First-principles data

PBEsol predicts that the band of the symmetric Al-C stretch of CH3 bonded to Al (3 modes per cell) at the reacting site after the step O-SiMe3* + Al2Me6 → O-Al2Me5* + SiMe4 (earlier: SiMe3(NMe2) binds at O-H and loses NMe2 as HNMe2) on hydroxylated α-Al2O3(0001) slab bearing 15.3 bridging OH per square nanometer of surface (1.4 nm² supercell) (remark: such values missed their lab check in r2SCAN+rVV10; the product may have lower forms; less sure, as it couples to atoms that were held) has a harmonic freq. (intensity-weighted avg.) of 505 1/cm. PBEsol ΔSCF on HSE06 geometries gives an added F atom (bonded to 1 Si at 1.68 Å, 1 Hf at 2.35 Å and 1 Zr at 2.37 Å; 0.2 Å into the orthorhombic Hf0.5Zr0.5O2 from the interface) at an O vacancy with added 2 F (charge +2; 0.3 Å into the orthorhombic Hf0.5Zr0.5O2 from the interface) in a stack of orthorhombic Hf0.5Zr0.5O2(100) on amorphous SiO2 (remark: atoms' shifts narrowly missed their lab check; one small model of the interface; the alloy is an ordered stand-in; the defect has rebonded away from its first site) a core-level F 1s binding energy (from the valence band maximum of orthorhombic Hf0.5Zr0.5O2, calibrated to one measured line) of 686.21 eV. HSE06-D3(BJ)//r2SCAN+rVV10 with a CCSD(T) cluster correction predicts that the etch step (*Ge)SiH2F + HCl(g) → *GeH + SiH2ClF(g) (HCl breaking the last Si-Ge back bond) on Ge(111) surface with each topmost Ge atom bonded to one H atom (1.25 nm² supercell) (remark: not checked against measurements) has an energy of adsorption before reaction (negative = favourable) of -0.23 eV, a net energy change from isolated reactants to isolated products of -0.62 eV, a ΔE (separated reactants → adsorbed products) of -0.85 eV and a desorption energy E_des of the volatile product of 0.22 eV. PBEsol predicts that BaZrO3 (perovskite, 8 f.u.) with Y-for-Ba substitution (×2) and Ba vacancy (×1) (most stable configuration found, relaxed to zero stress, Pmm2, a_pc ≤ b_pc ≤ c_pc) (remark: not checked against measurements) has a cell parameter a of 4.109 Å, a unit-cell edge length b of 4.111 Å, a c of 4.129 Å, a V/f.u. of 69.74 Å³ and a mean octahedron–anion–octahedron bond angle of 159.1 deg. RPBE on r2SCAN geometries gives Pt on Mo's site in Mo2N (space group I41/amd) (remark: not checked against measurements; the host's order may not be its lowest; the perfect host can distort, which makes this less sure; may not be converged with the cell's size) a solution energy of Pt relative to bulk Pt and bulk Mo of 0.93 eV. HSE06 on r2SCAN geometries predicts that a Zn atom (bonded to 4 O; 1.87 Å from the defect) at an O vacancy (charge +2; the missing O was bonded to 4 Zn; nearest metals Zn at 1.9 Å, Zn at 2.0 Å, Zn at 2.3 Å, Zn at 2.4 Å and Ga at 2.9 Å) in amorphous Ga-Zn oxide (Ga:Zn = 1:5) (remark: such values missed their lab check; a learned potential made the glass) has an electric quadrupole interaction constant C_Q(⁶⁷Zn) of -30.1 MHz. r2SCAN gives He migration by the interstitial mechanism in Ni2Si (space group Pnma) (at the highest saddle for diffusion in three dimensions, He next to 3 Ni and 1 Si) a QTAIM atomic charge q(He) of -0.12 e and a volume of the He atom's Bader basin of 3.5 Å³. r2SCAN+rVV10 predicts that a surface F atom (bonded to Al; 0.1 Å below the adsorbate-free surface's top heavy atom; one of 4 alike) beside intact adsorbed PH3 on AlN(0001) with 3/4 ML of F (1 ML = one per top-layer Al atom) (surface coverage 1.00 nm⁻²) (remark: the slab has an unscreened polarization field; a bond of the surface opens) has a length of the F–Al bond of 1.66 Å.